Computed values

## Ti4AuC2As (P-6m2, no. 187), neutral V_C center, 32-atom supercell, elemental reference states
hybrid DFT (HSE06) results
remark: doubtful: it includes the strain energy of another functional's geometry
E_f: 2.89 eV